When SmCuO2 [R-3m] is calculated with HSE06, the largest local magnetic moment (spin contribution) is 5.019 μB.

When In2 Pd5 [Cccm] is calculated with r2SCAN+rVV10, the ΔEf is -0.49 eV/atom.